Calculated properties

Crystal	Space group	Functional	Result
LiMnPO4	Cmcm	PBE	formation energy -2.07 eV/atom
K₂ZnSnSe₄	I4̄2m	HSE06	calculated E_gap 2.73 eV